{"formula": "Si4TiV", "sg": "#22", "case": "(110) facet, 4.0 Å thick film", "xc": "WC", "electron work function [eV]": 3.79}
{"formula": "AuTi", "case": "(110) surface slab, slab thickness of about 7 Å", "xc": "GGA-PBE", "electron work function [eV]": 4.04}
{"formula": "bcc indium metal", "case": "(001) facet, 11.2 Å thick film", "xc": "GGA-PBEsol", "electron work function [eV]": 3.90, "expt.": "In (I4/mmm): work function 4.09 eV (polycrystal, photoelectric effect)"}
{"formula": "TaWS2Se2", "sg": "Pm", "case": "sheet, 1 layer", "xc": "r2SCAN+rVV10", "remark": "doubtful", "electron work function [eV]": 5.64}